Calculated properties

NiPdSi (11-21) surface (space group #189); RPBE; Ead of H using RPBE: -0.50 eV; Ead of S using RPBE: -1.33 eV; ΔE_H* − ΔE_S* (RPBE): 0.84 eV
Ti8BN7 (space group Fm-3m), no spin; DFT (r2SCAN); V/N: 10 Å^3/atom
LaGdO2 (space group R-3m), (10-14) surface; DFT (r2SCAN); work function φ: 2.6 eV
KCd(CO3)F (space group #188); r²SCAN+rVV10; theoretical density: 3.86 g/cm³; formation energy ΔEcp relative to the most competing phases: -14 meV atom⁻¹; cohesive energy of the solid: 4.74 eV atom⁻¹